crystal	symmetry	theory	result
Hg2O	Pn-3m, No. 224	PET-OMat-S (machine-learned potential)	atomic volume 24.6 Å^3/atom
PbZnTe2	P-6m2, No. 187	rev-vdW-DF2	formation energy -0.14 eV atom⁻¹